Computed values

HISS predicts that Au4RhY5 (110) (P4/mmm, #123) (5.0 Å thick film) (remark: doubtful: it includes the strain energy of another functional's geometry) has a surface energy of 1.05 J/m².
HISS predicts that Al6PdLa2 (10-10) (P-3m1, #164) (15.7 Å thick film) (remark: doubtful: it includes the strain energy of another functional's geometry) has a surface energy of 0.99 J/m².
DFT-r2SCAN gives GaZn2Ca3 (11-20) (P-3m1, #164) (7.7 Å thick film) (remark: doubtful: it includes the strain energy of another functional's geometry) a surface energy of 0.79 J/m².
PET-OMAD-S (machine-learned potential) gives the (010) surface of Y3Au2Zn3 (Cmcm) (10.3 Å film) a surface energy of 0.92 J/m².
DFT-r2SCAN predicts that the (110) surface of CaLaYAg (P4mm) (5.1 Å film) has a surface energy of 0.69 J/m².
PET-OMAD-S (machine-learned potential) gives AlInSb2 (100) (P-4m2, #115) (20.2 Å thick film) a surface energy of 0.49 J/m².
HISS gives the (001) surface of Bi2SO6 (C2/c) (15.6 Å film) (remark: doubtful: it includes the strain energy of another functional's geometry) a surface energy of 0.33 J/m².
DFT-HSE06 predicts that Au2Zr (100) (I4/mmm, #139) (7.1 Å thick film) (remark: doubtful: it includes the strain energy of another functional's geometry) has a surface energy of 1.90 J/m².
EAM (force field) predicts that the (101) surface of ZrTi4Co (P4/mmm) (11.4 Å film) has a surface energy of 1.68 J/m².
PET-OMat-S (machine-learned potential) predicts that AlGa2Pd4Sc (10-10) (R-3m, #166) (6.3 Å thick film) has a surface energy of 1.18 J/m².
PET-OMAD-S (machine-learned potential) predicts that RhMoZr6 (100) (I4/mmm, #139) (11.6 Å thick film) has a surface energy of 1.59 J/m².
DFT (LDA) predicts that Al5P3As2 (100) (C2, #5) (13.2 Å thick film) (remark: doubtful: it includes the strain energy of another functional's geometry) has a surface energy of 1.56 J/m².
MACE-MPA-0 (machine-learned potential) predicts that YCaSeS (11-20) (R3m, #160) (4.0 Å thick film) has a surface energy of 0.63 J/m².
HISS gives WMgCa2N4 (110) (Pmn21, #31) (9.5 Å thick film) (remark: doubtful: it includes the strain energy of another functional's geometry) a surface energy of 0.83 J/m².
DFT-HSE06 gives Ni2PtCo2 (110) (I4/mmm, #139) (5.5 Å thick film) (remark: doubtful: it includes the strain energy of another functional's geometry) a surface energy of 1.34 J/m².
DFT-r2SCAN predicts that Cu3Pt2Co2 (001) (C2/m, #12) (11.9 Å thick film) has a surface energy of 1.95 J/m².
DFT-HSE06 gives CuNb2Ti (110) (P4mm, #99) (6.9 Å thick film) (remark: doubtful: it includes the strain energy of another functional's geometry) a surface energy of 2.13 J/m².
BLYP gives K3OBr (100) (P4/mbm, #127) (18.2 Å thick film) (remark: doubtful: it includes the strain energy of another functional's geometry) a surface energy of 0.20 J/m².
PET-MAD-S 1.6 (machine-learned potential) predicts that TiB (100) (Cmcm, #63) (8.1 Å thick film) has a surface energy of 3.66 J/m².
SevenNet-0 (machine-learned potential) predicts that CuAu2Sc3 (110) (P4/mmm, #123) (4.7 Å thick film) has a surface energy of 0.94 J/m².
DFT-r2SCAN predicts that RhTi2 (001) (Cmcm, #63) (6.5 Å thick film) has a surface energy of 2.09 J/m².
MACE-MPA-0 (machine-learned potential) gives ScBN2 (11-20) (P3m1, #156) (4.6 Å thick film) a surface energy of 0.02 J/m².
DFT-r2SCAN gives the (110) surface of V2Pd3 (I4/mmm) (7.6 Å film) (remark: doubtful: the cells may be in different spin or electronic states, so their differences needn't come from the stated change) a surface energy of 1.86 J/m².
DFT-HSE06 gives TaBiO4 (010) (Cm, #8) (3.9 Å thick film) a surface energy of 0.52 J/m².